Computed values

## triclinic Co13 Ir2 (space group P-1, #2), (1 1 -2) surface, Co13 Ir2 termination above Co13 Ir2
r2SCAN results
mean tensile surface stress (τ11 + τ22)/2: 3.2 N/m

## MgSn(BO3)2 (space group R-3)
r2SCAN with HSE06 band edges results
p-type pinning energy E_pin(p) − E_VBM: 1.74 eV
n-type doping limit (E_CBM − EF): 1.00 eV

## rhombohedral Cl12 Sc7 (space group R3, #146), (10-10) surface, Cl termination above Cl, Cl, Sc (out of ScCl), Cl, Sc, Cl, ScCl and Sc, from the bulk band edges
r2SCAN results
ionization energy: 4.33 eV

## Sr3MoN4 (space group C2/c), neutral N vacancy, site 8f at 0.05 0.22 0.38, N-rich
r2SCAN results
formation energy: 2.64 eV

## CuIn0.733Rh0.267O2 (space group R-3m), random alloy
r2SCAN results
energy of mixing: 2.9 meV/atom
Ω (regular solution model): 0.060 eV per shared site
density: 6.56 g/cm³
excess volume relative to Vegard's law: 0.0 %

## Na6MgS4 (space group P63mc), V on Mg's site
r2SCAN with HSE06 band edges results
(2+/3+) triple donor level above the valence band: 0.10 eV
(2+/3+) triple donor level below the conduction band: 3.46 eV
(1+/2+) double donor level above the valence band: 0.81 eV
(1+/2+) double donor level below the conduction band: 2.75 eV
(0/1+) donor level above the valence band: 2.69 eV
(0/1+) donor level below the conduction band: 0.87 eV

## monoclinic Mo1 N6 Ti5 (space group C2/m, #12), dilute limit of Si doping
r2SCAN results
remark: it replaces Ti; with a chemical potential of -2.8 eV for the replaced atom
impurity solution energy relative to its pure element: 0.62 eV

## double perovskite Ca2NiWO6, (0 1 0) surface, O termination above O
r2SCAN+U results
on-site magnetic moment μ of the outermost Ni atoms: 1.61 μ_B

## trigonal Ca1 O6 Te1 Ti1 (space group P312, #149), (0001) surface, a half layer of Ca termination above 3 O
r2SCAN results
surface energy per unit area: 0.90 J/m2

## rhombohedral Mg2 S1 Se1 (space group R-3m, #166), (10-11) surface, a half layer of Se termination above Mg
r2SCAN results
vertical relaxation of surface selenium (negative towards the centre of the slab): 0.34 Å

## hexagonal MoTe2, point defect Co_Mo, Δμ at the growth limit of lowest defect ΔHf
r2SCAN+rVV10 with HSE06 band edges results
E_f(q = +2, EF = E_VBM): 1.55 eV
E_f(q = +1, EF = E_VBM): 1.43 eV
E_f(q = 0, EF = E_VBM): 1.79 eV
E_f(q = -1, EF = E_VBM): 2.55 eV
E_f(q = -2, EF = E_VBM): 3.69 eV
E_f(q = -3, EF = E_VBM): 5.22 eV

## tetragonal Al3 Ti1 (space group I4/mmm, #139), (1 1 8) surface, Al3 Ti1 termination above Al3 Ti1
r2SCAN results
mean tensile surface stress (τ11 + τ22)/2: 1.9 N/m